Formula  Case  Method  Remark  E_ads − E_ads(clean surface), positive if weaker [eV]
H2O adsorbed on Ru(10-15) precovered with 1.2 dmpd per nm²  1.69 nm² cell, dmpd: 2,4-dimethylpentadienyl  RPBE//rev-vdW-DF2  the same calculation in rev-vdW-DF2 missed its lab check on clean surfaces; the clean surface's cell may differ in width  0.01